{"compound": "ordered Ga0.875Al0.125As", "space_group": "F-43m, cubic", "system": "La_Al, atomically ordered alloy", "method": "HSE06", "remark": "a further charge may be stable", "stable dopant charge state q (the only one) [e]": 0.00}
{"compound": "1T-hafnium disulfide", "system": "Se_S", "method": "DD-RSH-CAM", "stable dopant charge state q (the only one) [e]": 0.00}